compound	symmetry	method	result
Ca1 Cs3 Np2 O9	P3m1	r2SCAN+U	other spins edge below the valence band top 0.02 eV; other spins edge above the conduction band bottom 0.05 eV
Te2 W1	P6̄m2	r2SCAN shifted to the HSE06 gap+SOC	refractive index at 589 nm (across c) 4.40; refractive index at 589 nm (along c) 3.63